Simulation summary

Task: estimate the r2SCAN+rVV10+SOC result for Ti4Ta4TeSe3 [I4mm, No. 107].
Answer: atomic volume 19.3 Å³ per atom

Task: estimate the r2SCAN result for MnFeSn [Pnma, No. 62] (remark: doubtful).
Answer: atomic volume 16.1 Å³ per atom